1. ordered In0.25Al0.75As (P-43m), point defect Pt_In, ordered phase of the alloy: hybrid DFT (HSE06) nearest-neighbor Pt-As distance (charge state -2) 2.45 Å, off-center displacement of Pt (charge state -2) 0.01 Å, nearest-neighbor Pt-Al distance (charge state -3) 2.46 Å, off-center displacement of Pt (charge state -3) 0.55 Å